First-principles data

At the vdW-DF-cx level, Hf2Mn3Fe (space group R-3m) (+2% uniaxial strain along [0001]) shows an electronic density of states near the Fermi level (within about 0.2 eV) of 1.004 states/eV per atom, a spin polarization P close to the Fermi level of -4.22 % and a maximum local spin moment of 1.405 Bohr magnetons. In the lab, AgAlSe2 (I-42d) shows a band gap of 2.55 eV (chalcopyrite). According to HSE06 hybrid DFT, chalcopyrite AgAlSe₂ has a theoretical E_gap of 2.33 eV. According to PET-OMat-S (machine-learned potential), Na3LaAc2Te6 (space group C2/m) has a volume per atom of 36.7 A^3/atom. At the mBJ level, KNaTiWN₄ (space group I4̄) shows a theoretical E_gap of 2.83 eV. At the LC-ωPBE level, antifluorite Li₂Te ((001)-plane biaxial strain: -1.5%) shows a min. optical phonon freq. at Γ (imag. as negative) of 275.7 cm-1. At the r2SCAN meta-GGA level, Sr₂PdPtPb₆ (space group Amm2) (with the lattice vectors of Sr₂PdPtSn₆) shows an average nearest-neighbour interatomic distance of 2.811 Å and an average distance from the Pb site to the atoms in its nearest-neighbour shell of 2.661 Å. At the HSE06 hybrid DFT level, KBaHgAs (space group F4̄3m) shows a ΔE_f of -0.69 eV atom⁻¹. According to HSE06 hybrid DFT, Cd₂Pb₂SeS₃ (space group C2) has a theoretical E_gap of 0.93 eV. According to HSE06 hybrid DFT, ScIn₂AlN₄ (space group Cmmm) has a maximum first-shell bond length around nitrogen of 2.366 Å. According to r2SCAN meta-GGA, LuRhH₆ (space group R3̄m) (with the lattice vectors of LaRhH₆) (remark: without LO-TO splitting) has a highest Γ-point phonon frequency of 2003 cm-1. At the GGA-PBEsol level, V₂Ru₃Zn (space group P4/mmm) (uniaxially strained by -2.4% along [001], zero transverse strain) shows an electronic density of states near the Fermi level (within about 0.2 eV) of 0.661 states/eV per atom, an energy relative to the unstrained structure of 8.984 meV/atom and a stress along the uniaxial loading direction (positive for tension) of -9.354 GPa. According to PET-OMAD-S+D3(BJ) (machine-learned potential), HfZrSnS₆ (space group R3) (at 2 GPa) (remark: without LO-TO splitting) has a highest Γ-point phonon frequency of 342 cm-1.